First-principles data

Formula & Case & Functional & Remark & Result \\
\hline
non-crystalline In-Zn oxide of metal composition In:Zn = 2:1 & O atom (bonded to 3 In and 1 Zn; to 2 In and 1 Zn without the defect; 3.61 Å from the defect) at interstitial H (charge -1; as a hydroxyl; nearest metals In at 2.5 Å, Zn at 2.6 Å, In at 2.7 Å, In at 2.9 Å and In at 2.9 Å) & DFT-r2SCAN & such values missed their lab check; a learned potential made the glass; it may ionize in a larger cell; metals trap two of the electrons, and in HSE06 such forms are almost never as stable as charge +1; includes a lasting rearrangement of the glass & quadrupole coupling C_Q of ¹⁷O -2.48 MHz; field-gradient asymmetry η 0.47 \\
amorphous InGaZnO_x (In/Ga/Zn molar ratio 2/1/1) & O atom (bonded to 1 In, 2 Ga and 1 Zn; 3.73 Å from the defect) at interstitial H (charge +1; as a hydroxyl; nearest metals Zn at 2.2 Å, Ga at 2.4 Å, Zn at 2.4 Å, In at 2.6 Å and In at 2.8 Å) & HSE06 on r²SCAN geometries & such values missed their lab check; a learned potential made the glass & quadrupole coupling C_Q of ¹⁷O 3.91 MHz \\
amorphous In-Ga-Zn oxide (In:Ga:Zn = 5:1:6) & O atom (bonded to 1 In and 3 Zn; 3.68 Å from the defect) at interstitial H (charge -1; as a hydroxyl; nearest metals Zn at 2.4 Å, Zn at 2.5 Å, In at 2.6 Å, In at 2.6 Å and In at 3.1 Å) & HSE06 on r²SCAN geometries & such values missed their lab check; a learned potential made the glass; it may ionize in a larger cell; metals trap two of the electrons, and in HSE06 such forms are almost never as stable as charge +1; includes a lasting rearrangement of the glass & quadrupole coupling C_Q of ¹⁷O 2.69 MHz \\
a-InGaZnO4 & O atom (bonded to 2 In, 1 Ga and 1 Zn; 2.58 Å from the defect) at an O vacancy holding one H (charge +1; as H on metal; the missing O was bonded to 2 In and 2 Zn; nearest metals In at 2.0 Å, Zn at 2.2 Å, Zn at 2.2 Å, In at 2.6 Å and Zn at 3.2 Å) & DFT-r2SCAN & such values missed their lab check; a learned potential made the glass & quadrupole coupling C_Q of ¹⁷O -2.51 MHz; field-gradient asymmetry η 0.88 \\